First-principles data

## SrYCuS3 (P21/m), (010) surface, 7.7 Å film
HISS results
computed direct band gap: 3.209 eV

## copper aluminate (I4_1/amd, tetragonal)
PBEsol results
length of lattice vector a: 5.717 Å
length of lattice vector c: 8.081 Å

## InAuNiSn (P3m1), neutral In interstitial, 36-atom cell, from the pure elements
optPBE-vdW results
remark: doubtful: it includes the strain energy of another functional's geometry
formation enthalpy: 1.8 eV

## Si11C (P3m1, trigonal), Ge atom occupying a C lattice site, on 1 of 4 sublattice sites
AM05 results
remark: doubtful: it includes the strain energy of another functional's geometry
substitutional energy: -2.8 eV

## In2Ga2SeS3 (Fmm2)
GW (G0W0@HSE06) results
remark: doubtful
computed band gap: 0.8 eV

## Ti4WCo3 (P4/mmm, tetragonal)
r2SCAN+SOC results
density of electronic states g(E) within roughly 0.4 eV on either side of the Fermi level: 0.968 states/eV per atom

## Cs2TeCl4Br2 (I4/mmm, tetragonal), (100) surface plane, 7.5 Å slab
HSE06 results
computed direct band gap: 3.570 eV

## Ca2W2N5 (C2/m, monoclinic), (110) surface plane, 14.0 Å slab
r2SCAN results
specific surface energy: 1.3 J/m2

## Nb2WSi3C6 (P3m1, trigonal), As atom occupying a C lattice site (site 1 of 6), on 1 of 24 sublattice sites
r2SCAN+SOC results
remark: doubtful: it includes the strain energy of another functional's geometry
substitutional energy: 2.1 eV

## Mg6CrS8 (Fm-3m, cubic)
PBEsol+DMFT results
largest long-lived d-shell local moment in the paramagnetic state: 2.982 μB
instantaneous d-shell moment (maximum over sites): 3.235 μB

## La3NiIn3Ge2 (P-62m, hexagonal)
optB88-vdW results
remark: doubtful: it includes the strain energy of another functional's geometry
formation energy per atom: -0.6 eV per atom

## YPd4Sb2 (P4_2/mnm, tetragonal), (001) surface plane, 10.8 Å slab
rMS-RPBEl results
density of electronic states g(E) within roughly 0.2 eV on either side of the Fermi level: 0.585 states/eV per atom